polar orthorhombic (Pca21) ZrO2, (011) film at +3% biaxial strain, lowest unconstrained path found for polarization reversal in 32 formula units | r²SCAN+rVV10 | cell volume per cation at the saddle point 34.91 Å3 | theoretical band gap (at the transition state) 4.29 eV
monoclinic HfO2 (space group P2_1/c), carbon atom occupying an oxygen lattice site adjacent to a zirconium atom occupying a hafnium lattice site, charge +3, spin 1/2, on the O site with 3 Hf at a mean 2.08 Å, about C1 symmetry, nucleus: Zr with 6 O at 2.01 to 2.22 Å and 1 C at 2.63 Å, part of the defect, 2.63 Å from the atom with the most spin | HSE06 hybrid DFT (remark: the isotropic part is numerically unsure by about 3 MHz; the isotropic part lacks core polarization) | ⁹¹Zr isotropic hyperfine coupling constant 3.75 MHz
wurtzite GaN (space group P6_3mc), calcium atom occupying a gallium lattice site adjacent to a phosphorus atom occupying a nitrogen lattice site, total spin moment of 0 μB in the +3 charge state and 1 μB in the +2 charge state, with a metastable structure in the +2 charge state | HSE06 hybrid DFT (remark: it has rearranged away from the named sites; one charge is never the lowest (negative U); the same atoms are lower as another defect; a lower electronic state was found; such energies were too low in their lab check) | vertical transition energy for radiative electron capture, initial charge state +3 0.41 eV | vertical hole photoionization energy of the defect in charge state +3 2.81 eV
diffusion of the pair of substitutional P and a vacancy on Al sites along the Σ5 (310)[001] symmetric tilt grain boundary in CsCl-type RhAl | DFT (PBEsol) (remark: not checked against measurements; a path might leave an antisite behind) | migration barrier Em, [1-30] direction 3.62 eV | lowest-direction migration energy relative to bulk -0.77 eV | migration barrier in the easiest direction minus the bulk's, plus the segregation energy -2.20 eV